First-principles data

## AlB6N7 (R3)
r²SCAN results
volume: 9.4 Å³/atom

## Mg2PbH6 (P-31m)
PET-MAD-S 1.6 (machine-learned potential) results
volume: 12.6 Å³/atom

## GaV₂C MAX phase, -2.4% biaxial strain in the (10-10) plane
HSEsol results
volume: 10.9 Å³/atom

## LuKO₂ (P6₃/mmc, hexagonal), at 10 GPa
r²SCAN results
volume: 14.0 Å³/atom

## CdAg₂SiSe₂Te₂ (Fmm2, orthorhombic), +2% biaxial strain in the (001) plane
r²SCAN results
volume: 28.9 Å³/atom

## ZnHg₂Cd₃Te₆ (Cm, monoclinic)
r²SCAN results
volume: 34.2 Å³/atom

## FeSc₂Mg (P4/mmm, tetragonal)
TM results
volume: 18.9 Å³/atom

## SnSi3O6 (R3), R3 order with 46% unlike pairs
rev-vdW-DF2 results
volume: 13.1 Å³/atom